[DFT-PBEsol] Pt4Au3Ag2Sn3 [No. 164], external pressure of 6 GPa: DOS near EF (about ±0.4 eV) = 0.390 states/eV per atom
[DFT-PBE] C5Si7 [No. 156], +1.8% [1-100]/[0001] shear strain: DOS near EF (about ±0.4 eV) = 0.167 states/eV per atom, strain energy per atom = 1.161 meV atom⁻¹, shear stress = 1.697 GPa
[DFT (r2SCAN)] Hf2NbTi5Si8 [No. 25]: DOS near EF (about ±0.4 eV) = 0.520 states/eV per atom
[DFT (LDA)] TaTi2SnSe8 [No. 10], +2.25% [100]/[010] shear strain: DOS near EF (about ±0.4 eV) = 0.386 states/eV per atom
[RPBE] HfNbTi2O8 [Pm], +1.2% shear strain between [100] and [010] (remark: doubtful): DOS near EF (about ±0.4 eV) = 0.325 states/eV per atom, spin polarisation in the vicinity of the Fermi level = 44.43 %
[DFT-PBEsol] SrLa2Hf3O9 [No. 164]: DOS near EF (about ±0.4 eV) = 0.413 states/eV per atom
[RPBE] Mn5Se8 [No. 12]: DOS near EF (about ±0.4 eV) = 0.650 states/eV per atom, spin polarisation in the vicinity of the Fermi level = 4.45 %, largest atomic spin magnetic moment = 2.730 Bohr magnetons
[DFT-PBEsol] TiCo6Ge6 [No. 191], (11-20) plane strained biaxially by +2%: DOS near EF (about ±0.4 eV) = 0.860 states/eV per atom, strain energy per atom = 12.18 meV atom⁻¹, average of the two in-plane principal stresses (tension taken as positive) = 7.743 GPa
[DFT (LDA)] Re4SeTe7 [No. 156]: DOS near EF (about ±0.4 eV) = 0.809 states/eV per atom
[DFT (LDA)] WSiC2 [No. 6]: DOS near EF (about ±0.4 eV) = 0.343 states/eV per atom
[DFT (LDA)] WMoTe4 [No. 6]: DOS near EF (about ±0.4 eV) = 0.338 states/eV per atom
[r²SCAN+rVV10] CrN [No. 139] (remark: doubtful): DOS near EF (about ±0.4 eV) = 0.137 states/eV per atom
[PBE+D3(BJ)] TiVS4 [No. 164]: DOS near EF (about ±0.4 eV) = 0.444 states/eV per atom, spin polarisation in the vicinity of the Fermi level = 12.23 %, largest atomic spin magnetic moment = 0.653 Bohr magnetons
[r²SCAN+SOC] Ba2CaNb3O9 [No. 65], ε_[100] = +2%, uniaxial: DOS near EF (about ±0.4 eV) = 0.241 states/eV per atom
[DFT-PBE] monoclinic Nb6C5 [C2/m]: DOS near EF (about ±0.4 eV) = 0.353 states/eV per atom
[DFT-PBE] VTe2, sheet, on the lattice of CrTe2: DOS near EF (about ±0.4 eV) = 0.867 states/eV per atom, largest atomic spin magnetic moment = 1.516 Bohr magnetons
[r²SCAN+rVV10] TaV4WC6 [No. 174], (0001) biaxial strain, ε∥ = +1.6%, ε⊥ = 0: DOS near EF (about ±0.4 eV) = 0.851 states/eV per atom
[WC] SnSi2CGe2 [No. 156] (remark: doubtful): DOS near EF (about ±0.4 eV) = 0.137 states/eV per atom
[rev-vdW-DF2] TaSi3C2Ge2 [P3m1]: DOS near EF (about ±0.4 eV) = 0.380 states/eV per atom
[DFT-PBE] HfW2CN2 [P3m1], at 2 GPa: DOS near EF (about ±0.4 eV) = 0.452 states/eV per atom
[DFT-PBE] Mn3Co6Zn2Sb [P-3m1] (remark: doubtful): DOS near EF (about ±0.4 eV) = 0.731 states/eV per atom
[optB88-vdW] Ba4Mg2In2Si3Ge [No. 42], +1% [001] uniaxial strain, lateral dimensions fixed: DOS near EF (about ±0.4 eV) = 0.454 states/eV per atom
[DFT-PBEsol] HfMoCo2Si2 [No. 31], constrained to the TiMoCo2Si2 lattice: DOS near EF (about ±0.4 eV) = 0.577 states/eV per atom
[DFT-PBEsol] Ta5HfC3Si3 [Cm], -2% biaxial strain in the (001) plane: DOS near EF (about ±0.4 eV) = 0.402 states/eV per atom, strain energy per atom = 13.09 meV atom⁻¹, average of the two in-plane principal stresses (tension taken as positive) = -7.874 GPa
[PBE+D3(BJ)] W2MoTaS8 [No. 156] (remark: doubtful): DOS near EF (about ±0.4 eV) = 0.173 states/eV per atom
[WC] SnGe3 [No. 122]: DOS near EF (about ±0.4 eV) = 0.067 states/eV per atom
[DFT (r2SCAN)] Hf4Ti3N7 [No. 12], ε_[010] = -1%, uniaxial: DOS near EF (about ±0.4 eV) = 0.361 states/eV per atom, strain energy per atom = 1.529 meV atom⁻¹, uniaxial normal stress (compression negative) = -4.506 GPa
[DFT-PBE] Ti2Rh5Co2Al5 [No. 99]: DOS near EF (about ±0.4 eV) = 0.559 states/eV per atom, spin polarisation in the vicinity of the Fermi level = 2.81 %, largest atomic spin magnetic moment = 0.368 Bohr magnetons
[DFT-PBE] TaNb5C5 [No. 8]: DOS near EF (about ±0.4 eV) = 0.349 states/eV per atom
[DFT (LDA)] FeNbTe4 [No. 6]: DOS near EF (about ±0.4 eV) = 0.686 states/eV per atom
[LAK] NbW3S8 [No. 25], (010) plane strained biaxially by +3.6%: DOS near EF (about ±0.4 eV) = 0.195 states/eV per atom
[DFT-PBE] NaO3 [No. 140] (remark: doubtful: the average over energy may be far from the value at the Fermi level itself, and can even change the other way): DOS near EF (about ±0.4 eV) = 0.555 states/eV per atom